Task: estimate the r²SCAN+D3(BJ) result for CuSiSO2 [Pmc21] (at 1 GPa).
Answer: D(E) averaged from about 0.2 eV below to about 0.2 eV above E_F 0.297 states/eV per atom and spin polarization near the Fermi level -72.92 %

Task: estimate the HSE result for Ti2TaSn [Cmcm].
Answer: D(E) averaged from about 0.2 eV below to about 0.2 eV above E_F 0.673 states/eV per atom

Q: What does DFT-LDA give for Pt₄Pd₃Si [I4/mmm]?
A: The D(E) averaged from about 0.2 eV below to about 0.2 eV above E_F is 1.015 states/eV per atom.

Q: What does AM05 give for Zr2CS MAX phase [P63/mmc] (-1.5% biaxial strain in the (10-10) plane)?
A: The D(E) averaged from about 0.2 eV below to about 0.2 eV above E_F is 0.206 states/eV per atom.

Q: What does r²SCAN give for YZnSn2 [P4/nmm] (+0.5% biaxial strain in the (001) plane)?
A: The D(E) averaged from about 0.2 eV below to about 0.2 eV above E_F is 0.377 states/eV per atom, the strain energy per atom is 0.425 meV per atom and the mean biaxial stress (tension positive) is 0.619 GPa.

Task: estimate the r²SCAN+D3(BJ)-ATM result for YZrInAl [P4mm].
Answer: D(E) averaged from about 0.2 eV below to about 0.2 eV above E_F 0.716 states/eV per atom and average Fermi velocity 3.380 10⁵ m/s

Task: estimate the GGA-PBEsol result for MgNaN [Ama2].
Answer: D(E) averaged from about 0.2 eV below to about 0.2 eV above E_F 0.256 states/eV per atom

Task: estimate the HSE result for La2Ag2SiZn [P3m1].
Answer: D(E) averaged from about 0.2 eV below to about 0.2 eV above E_F 0.703 states/eV per atom